PET-MAD, by classical dynamics run on Mg2Ru5Sn3 (space group C2/m), element: Mg, temperature: 1200, vacancies: 2 (remark: an upper limit) finished: base-10 logarithm of the magnesium tracer diffusivity D* (or its upper bound) at 1200 K and 2% vacancies on the Mg sublattice, by MD using a universal MLIP = -7.98 cm²/s